DFT results

[r2SCAN meta-GGA] TaSiC₂ (R3m): a = 3.203 Å, length of lattice vector c = 16.59 Å
[rev-vdW-DF2] beta-H₂NiO₂, Ni-site Fe, 1 in every 9 substituted: a = 3.156 Å, length of lattice vector c = 4.450 Å, average distance from the dopant site to its 6 nearest neighbors = 2.106 Å, change in average atomic volume = 0.967 %
[DFT (PBEsol)] GaAlO3 (R-3), Hg substituting for Ga, 1 in 8: a = 4.934 Å, length of lattice vector c = 13.37 Å, average distance from the dopant site to its 6 nearest neighbors = 2.235 Å, change in average atomic volume = 2.844 %
[DFT (PBE)] IrPtGeSi (Pm), Al substituting for Si (next to 2 Ge, 2 Ir and 4 Pt), 12.5% Al: a = 5.577 Å, unit cell dimension b = 3.609 Å, length of lattice vector c = 6.215 Å, average distance from the dopant site to its 8 nearest neighbors = 2.657 Å, change in average atomic volume = 0.324 %
[DFT (PBE)] Sc4InN5 (I4/m): a = 7.215 Å, length of lattice vector c = 4.549 Å, density = 5.114 g/cc, average nearest-neighbor distance = 2.215 Å, smallest interatomic separation = 2.200 Å
[DFT (PBEsol)] KO₃Cl phase II, K-site Ba, 1 in every 7 substituted: a = 5.726 Å, length of lattice vector c = 8.356 Å, average distance from the dopant site to its 9 nearest neighbors = 2.822 Å, change in average atomic volume = -2.399 %
[DFT (PBEsol)] NbMnSi (P6̄2m): a = 6.366 Å, length of lattice vector c = 3.435 Å; vs observed: a = 6.416, c = 3.553 Å (Fe2P type, 293 K)
[DFT (PBEsol)] LaPt2GeSi, (010) film, about 11 Å thick ({100} on the underlying tetragonal axes): a = 4.323 Å, unit cell dimension b = 9.872 Å, average nearest-neighbor distance = 2.572 Å, thickness d from the bottommost to the topmost atom = 9.209 Å
[DFT (PBEsol)] SiCO₄ (C222₁): a = 6.263 Å, unit cell dimension b = 6.266 Å, length of lattice vector c = 6.237 Å
[PBE+D3(BJ)] W₂Mo₂Se₇Te (Pm): a = 6.707 Å, unit cell dimension b = 3.307 Å, length of lattice vector c = 11.46 Å, density = 8.444 g/cc, average nearest-neighbor distance = 2.543 Å, conventional unit cell angle β = 106.4 °
[DFT (PBE)] Ti₃WCN (Imm2), W-site Mo, doped with 12.5% molybdenum: a = 4.144 Å, unit cell dimension b = 4.283 Å, length of lattice vector c = 8.712 Å, average distance from the dopant site to its 3 nearest neighbors = 2.071 Å, change in average atomic volume = 0.015 %
[DFT (PBEsol)] Li₂Fe₂PAs (P4mm), Li-site Mg (next to 4 As, 4 Fe and 1 P), doped with 25% magnesium: a = 3.758 Å, length of lattice vector c = 5.877 Å, average distance from the dopant site to its 9 nearest neighbors = 2.763 Å, change in average atomic volume = 1.141 %
[PBE+D3(BJ)] Bi₄Sb₂Te₉ (C2/m): a = 20.27 Å, unit cell dimension b = 4.346 Å, length of lattice vector c = 14.21 Å, density = 7.491 g/cc, average nearest-neighbor distance = 3.063 Å, conventional unit cell angle β = 127.9 °
[r2SCAN meta-GGA] CdZn2O3 (P63mc): a = 3.333 Å, length of lattice vector c = 16.58 Å
[PBE+D3(BJ)] PbTiBr6 (R3): a = 7.046 Å, length of lattice vector c = 17.70 Å, density = 4.807 g/cc, average nearest-neighbor distance = 2.582 Å, mean interlayer d-spacing = 5.901 Å
[r2SCAN+D3(BJ)] NbW3Se8 (Pm): a = 5.999 Å, unit cell dimension b = 3.326 Å, length of lattice vector c = 12.70 Å, density = 8.394 g/cc, average nearest-neighbor distance = 2.551 Å, conventional unit cell angle β = 94.85 °